DFT results

P-type transport in InZnAsSe in R3m, rhombohedral was studied in r²SCAN+SOC (remark: The undoped crystal's own electrons and holes change the coefficient by 10 μV/K or more up to 10¹⁹ per cm³ at 900 K, and the second set's often at heavier doping and lower temperature too. Those values hang on the gap, and on giving electrons and holes the same relaxation time. r2SCAN usually makes a gap too narrow. HSE06 gives these bands a gap of 0.90 eV), where its (PF/τ)_max (300 K, abs(S) ≥ 100 μV/K) equals 3.6 ×10¹⁰ W/(m K² s).
Conduction electrons in GaBa2LiS4 in P2_1/m, monoclinic was studied in r²SCAN+SOC, where its (PF/τ)_max (900 K, abs(S) ≥ 100 μV/K) equals 17 ×10¹⁰ W/(m K² s).
Electrons in Ag3SiP7 in P21/m was studied in HSE06+SOC, where its (PF/τ)_max (300 K, abs(S) ≥ 100 μV/K) equals 8.1 ×10¹⁰ W/(m K² s).
Electrons in HfTi3O8 in P-1 was studied in r²SCAN+SOC (remark: The electrons are so heavy that they may hop rather than move in bands, which the calculation assumes), where its maximum PF/τ at 300 K equals 10 ×10¹⁰ W/(m K² s), its maximum PF/τ at 600 K equals 16 ×10¹⁰ W/(m K² s) and its maximum PF/τ at 900 K equals 16 ×10¹⁰ W/(m K² s).
Within HSE06+SOC, electrons in CaAl2Sb2O7 in R32 is found to have a maximum PF/τ at 300 K of 16 ×10¹⁰ W/(m K² s), a maximum PF/τ at 600 K of 30 ×10¹⁰ W/(m K² s) and a maximum PF/τ at 900 K of 42 ×10¹⁰ W/(m K² s).
Conduction electrons in Cu2CaS2 in P-3m1, trigonal was studied in HSE06+SOC, where its maximum PF/τ at 300 K equals 6.6 ×10¹⁰ W/(m K² s), its maximum PF/τ at 600 K equals 35 ×10¹⁰ W/(m K² s) and its maximum PF/τ at 900 K equals 74 ×10¹⁰ W/(m K² s).
P-type transport in TaRhO4 in I4_1md, tetragonal was studied in HSE06+SOC, where its maximum PF/τ at 300 K equals 9.5 ×10¹⁰ W/(m K² s), its maximum PF/τ at 600 K equals 21 ×10¹⁰ W/(m K² s) and its maximum PF/τ at 900 K equals 28 ×10¹⁰ W/(m K² s).
Conduction electrons in Au2AsP2 in C2/m, monoclinic was studied in HSE06+SOC, where its maximum PF/τ at 300 K equals 2.8 ×10¹⁰ W/(m K² s), its maximum PF/τ at 600 K equals 12 ×10¹⁰ W/(m K² s) and its maximum PF/τ at 900 K equals 28 ×10¹⁰ W/(m K² s).
Electrons in Hf2(CN2)N2 in P-3m1 was studied in r²SCAN+SOC, where its maximum PF/τ at 300 K equals 12 ×10¹⁰ W/(m K² s), its maximum PF/τ at 600 K equals 28 ×10¹⁰ W/(m K² s) and its maximum PF/τ at 900 K equals 43 ×10¹⁰ W/(m K² s).
Within r²SCAN+SOC, conduction electrons in Ba2Nb6O21Te2 in C2/m, monoclinic is found to have a maximum PF/τ at 300 K of 23 ×10¹⁰ W/(m K² s), a maximum PF/τ at 600 K of 42 ×10¹⁰ W/(m K² s) and a maximum PF/τ at 900 K of 55 ×10¹⁰ W/(m K² s).
Electrons in Ca3V2O8 in R-3m was studied in HSE06+SOC, where its maximum PF/τ at 300 K equals 15 ×10¹⁰ W/(m K² s), its maximum PF/τ at 600 K equals 23 ×10¹⁰ W/(m K² s) and its maximum PF/τ at 900 K equals 24 ×10¹⁰ W/(m K² s).
Conduction electrons in ordered Cs0.5Li0.5NH2 in P6_222, hexagonal was studied in HSE06+SOC, where its maximum PF/τ at 300 K equals 2.8 ×10¹⁰ W/(m K² s), its maximum PF/τ at 600 K equals 7.6 ×10¹⁰ W/(m K² s) and its maximum PF/τ at 900 K equals 14 ×10¹⁰ W/(m K² s).
Within r²SCAN+SOC, p-type transport in Ba3Se2S in Immm, orthorhombic is found to have a (PF/τ)_max (300 K, abs(S) ≥ 100 μV/K) of 20 ×10¹⁰ W/(m K² s).
Conduction electrons in pyrochlore scandium pyrosilicate in Fd-3m, cubic was studied in HSE06+SOC, where its maximum PF/τ at 300 K equals 26 ×10¹⁰ W/(m K² s), its maximum PF/τ at 600 K equals 36 ×10¹⁰ W/(m K² s) and its maximum PF/τ at 900 K equals 39 ×10¹⁰ W/(m K² s).
P-type transport in C16H14K2N6O5 in C2, monoclinic was studied in r²SCAN+SOC (remark: The holes are so heavy that they may hop rather than move in bands, which the calculation assumes), where its maximum PF/τ at 300 K equals 4.1 ×10¹⁰ W/(m K² s), its maximum PF/τ at 600 K equals 4.8 ×10¹⁰ W/(m K² s) and its maximum PF/τ at 900 K equals 4.4 ×10¹⁰ W/(m K² s).
Holes in Be2PN3 in Cmc21 was studied in HSE06+SOC, where its maximum PF/τ at 300 K equals 10 ×10¹⁰ W/(m K² s), its maximum PF/τ at 600 K equals 37 ×10¹⁰ W/(m K² s) and its maximum PF/τ at 900 K equals 62 ×10¹⁰ W/(m K² s).